First-principles data

## hafnium (Hf) (P6_3/mmc), Se_Hf at the (0001) I2 stacking fault
RPBE on r²SCAN geometries results
remark: not checked against measurements; a lower structure may be missing
segregation energy at the site closest to the fault plane (negative = bound): -0.515 eV

## rhenium (Re) (P6_3/mmc), N_i at the I2 fault lying in the (0001) plane
RPBE on r²SCAN geometries results
remark: not checked against measurements
segregation energy at the lowest-energy site in the fault (negative = bound): -0.130 eV

## Ti (P63/mmc), Cd on Ti's site at the I2 stacking fault on (0001)
r²SCAN results
remark: not checked against measurements; this method probably overstates the magnetism
segregation energy at the site closest to the fault plane (negative = bound): -0.365 eV

## platinum (Pt) (Fm-3m), Mg_Pt at the unstable stacking fault along the 1/6[11-2] slip path on (111)
r²SCAN results
remark: not checked against measurements
segregation energy at the site closest to the fault plane (negative = bound): 0.000 eV
ΔE_seg (most favorable site near the fault, negative = segregation favored): -0.073 eV
Δγ per 1% of sites (dilute random solution estimate): -5.5 mJ/m²

## Ta_Al in NiAl(100) (Al-terminated, top-plane site)
r²SCAN+rVV10 on rescaled rev-vdW-DF2 geometries results
remark: the same calculation in rev-vdW-DF2 missed its lab check on pure metals
impurity segregation energy, E(this site) − E(same site type 5.7 Å deep): 0.00 eV